Computed values

r²SCAN molecular dynamics predicts that the recoil ejection of HfCl from the surface of a-HfO₂, initially bare, with O swapped for 2 Cl at 0.8 nm⁻² (whole-group outward normal kick of HfCl (shared ligands counted), surface bonds 5 Hf-O + 1 Cl-Hf, Hf depth 1.50 Å below the highest atom, 1.19 nm² cell at 0 K) (remark: not checked against measurements; a learned potential made the glass) has an outward kinetic energy left to the HfClO2 once it has escaped (estimated after a recoil of 20.46 eV) of 0.23 eV, an outward kinetic energy left to the HfClO2 once it has escaped (estimated after a recoil of 21 eV) of 0.63 eV and an outward kinetic energy left to the HfClO2 once it has escaped (estimated after a recoil of 29.05 eV) of 10.20 eV.
RPBE predicts that an isolated S adatom on Rh(110) (remark: not checked against measurements) has an adsorption energy from the free atom (negative if bound) of -4.992 eV.
rev-vdW-DF2 gives the band of the Si-O stretch of OH bonded to Si (mixed with the bend of OH bonded to Si; the lower in wavenumber of 2 such; one mode per cell) at the reacting site after the step O-H* + Si(nPr)Cl3 → O-Si(nPr)Cl2* + HCl on amorphous SiO2 with 4.1 OH per nm² (1.5 nm² cell) (remark: not checked against measurements; one small patch, and a learned potential made the glass; the product may have lower forms) an infrared intensity (per cell, field normal to the surface) of 40 km/mol.
r2SCAN predicts that polar orthorhombic (Pca21) HfO₂ with Lu on 6.25% of the cation sites and compensating vacancies on 1.56% of the O sites (biaxially strained (0%) (111) film, single Hf₃₀Lu₂O₆₃ SQS, coherent polarization reversal, O-crossing path through Pbcm (cation planes traversed)) (remark: the same calculation in r2SCAN+rVV10 missed its lab check; real films switch at far lower fields) has an intrinsic coercive field from the path's steepest slope (forward) of 19.9 MV/cm and an intrinsic coercive field from the path's steepest slope (backward) of 19.4 MV/cm.
DD-PBE0 on HSE06 geometries gives Y replacing La paired with a vacant O site (Y_La–Va_O) in hexagonal lanthanum oxide (charge -1, spin 1/2, on the O site with 6 La at a mean 2.73 Å, about C1 symmetry, nucleus: La with 7 O at 2.35 to 2.83 Å, 3.84 Å from the atom with the most spin) (remark: this charge is never the stable one; the defect's images may have set the spin's place; the isotropic part lacks core polarization) an isotropic ¹³⁹La hyperfine coupling a of -10.6 MHz and an axial ¹³⁹La hyperfine coupling b (A∥ = a + 2b) of 3.96 MHz.
r²SCAN+rVV10 gives layered hexagonal (held flat) AlN with P on 2.08% of the anion sites (stress-free, Al48PN47 cell) (remark: not checked against measurements) an energy relative to the wurtzite phase of 243.7 meV per formula unit.
r2SCAN gives Cu replacing Ir at the coincidence heterointerface of IrAl(110) and the Ta-terminated (0001) face of WC-prototype TaN (substituting on the most open Ir site, one solute atom per 1.14 nm², matched at 9:16 surface cells, rotated by 5.9°, TaN strained by -0.4% and -4.2%) (remark: not checked against measurements; an idealized interface, with no sites tried inside the TaN) a segregation energy from a substitutional site in bulk IrAl (negative if bound) of 0.62 eV.
LAK ΔSCF on r²SCAN geometries gives a Ga atom (with a share of the trapped electrons; neighbours O at 1.92, 1.94 and 1.97 Å; nearest metal Ga at 2.48 Å; 1.56 Å from the defect) at an O vacancy with one H 2.9 Å away (charge -1; as H on metal; the missing O was bonded to 3 Ga; the metals nearest to the vacant site are Ga at 1.6 Å, Ga at 1.6 Å, Ga at 2.1 Å, Ga at 3.4 Å and Ga at 3.4 Å) in amorphous GaZnO_x (Ga/Zn = 5/1) (remark: not checked against measurements; a learned potential made the glass; metals trap two of the electrons; without the cell's charged background, about 0.2 eV higher per unit of positive charge) a core-level Ga 2p binding-energy shift (relative to its element's mean in the defect-free film) of -0.58 eV.
r²SCAN+rVV10//rev-vdW-DF2 gives Ru(acac)2(CO)₂* → Ru(acac)(CO)₂* + acac* (acac = acetylacetonate) on Ru(101̄5) with a preadsorbed O layer of 5.9 per nm² (1.69 nm² cell, acac: acetylacetonate) (remark: the same calculation in rev-vdW-DF2 missed its lab check on clean surfaces' barriers; the layer rearranges into a higher form than its reference, and a lower one may exist; the search may have missed a lower arrangement of the layer; DFT didn't follow the whole path) an activation barrier from the adsorbed reactant of 1.37 eV and an energy of the transition state relative to the gas-phase reactant of -1.23 eV.
DD-r²SCAN gives a vacant P site (Va_P) in 3C-gallium phosphide (N↑ − N↓ equivalent to 0 μB at q = +3 and 1 μB at q = +2) (remark: one charge is never the lowest (negative U); such barriers missed their lab check, and real ones can be far lower) a classical capture barrier from the configuration-coordinate curves (hole capture at charge +2) of 0.02 eV and a Marcus capture barrier (hole capture at charge +2) of 0.02 eV.
DD-r²SCAN gives S on O's site in beta-Ga2O3 (space group C2/m) (on the O site with 3 Ga neighbours at a mean 1.91 Å, net spin 0 μB at charge +2 and 1 μB at charge +1) (remark: a lower electronic state was found; one charge is never the lowest (negative U); such values missed their lab check) a relaxation energy (charge +2, from the geometry of charge +1) of 3.14 eV.
r2SCAN gives Pt replacing Ta (Pt_Ta) in rock-salt tantalum carbide (space group Fm3̄m, cubic) (remark: not checked against measurements) a relaxation volume of 1.2 Å³, a slope of the formation energy with tensile biaxial strain in the (001) plane of -41 meV/% and a slope of the formation energy with tensile strain under uniaxial stress along [100] of -17 meV/%.
HSE06 predicts that La on Al's site next to La on Al's site in alpha-Al2O3 (space group R-3c) (charge -1, spin 1/2, about C1 symmetry, nucleus: Al with 6 O at 1.81 to 1.99 Å, 3.86 Å from the atom with the most spin) has a quadrupole coupling eQVzz/h of ²⁷Al of -5.49 MHz, a field-gradient asymmetry η of 0.39, a net spin on the atom (in its Voronoi cell) of 0.009 electrons, a net s spin on the atom (in its PAW sphere) of 0.006 electrons, a net p spin on the atom (in its PAW sphere) of 0.003 electrons and a net d spin on the atom (in its PAW sphere) of 0.001 electrons.
PBEsol ΔSCF on r²SCAN+rVV10 geometries gives an O atom (in C9H21O3Ti; bonded to C and Ti, and to Mo of the surface) of reacted Ti(OiPr)4 (split into C9H21O3Ti (on Mo and O) and C3H7O (on Mo)) on Mo(110)-(2×1) with 0.5 ML of O in threefold hollow sites (adsorbate coverage of 0.55 per nm²) (remark: its lab check passed, but had no case like this; other products may be lower) a core-level O 1s binding energy (from the Fermi level, calibrated to one measured line) of 531.34 eV.
HSE06 gives an O atom (bonded to 1 Si at 1.56 Å; 0.0 Å from the defect's centre; 0.7 Å into the amorphous SiO2 from the interface) at an O dangling bond (backed by one Si) (charge 0; spin moment 1 μB; 0.7 Å into the amorphous SiO2 from the interface) in a stack of SiO₂ on (111) silicon (model 2) (remark: one small model of the interface; not converged with the cell's size) an intrinsic-atomic-orbital (IAO) charge of O (ground state) of -0.82 e.
r2SCAN predicts that interstitial-type O defect near the interface of a monoclinic HfO₂(001) layer on non-crystalline SiO₂ (2.3 Å into the monoclinic HfO2 from interface 2, bonded to 3 Hf at charge 0, bonded to 3 Hf at charge -2) (remark: one site in one model; shallow levels aren't counted; the defect moves or rebonds away from this site; its depth differs with its charge) has a stable charge with the Fermi level at the VBM of monoclinic HfO2 of 0.00 e and a stable charge with the Fermi level at the CBM of monoclinic HfO2 of -2 e.